DFT results

Formula & Symmetry & Theory & Reflectivity (450 nm) [%] & Reflectivity (550 nm) [%] & Reflectivity (633 nm) [%] & Reflectivity (650 nm) [%] \\
\hline
Ba$_{2}$Zn$_{3}$Sn$_{4}$Ge & P$\bar{4}$m2 & r2SCAN & 57 & 57 & 57 & 58 \\